DFT results

HSE06+SOC run on BaSrAuSb (F-43m), holes finished: Seebeck coefficient at 900 K (doping 1e+18 per cm³) = 236 μV/K, Seebeck coefficient at 900 K (doping 1e+19 per cm³) = 471 μV/K, Seebeck coefficient at 900 K (doping 1e+20 per cm³) = 291 μV/K, Seebeck coefficient at 900 K (doping 1e+21 per cm³) = 122 μV/K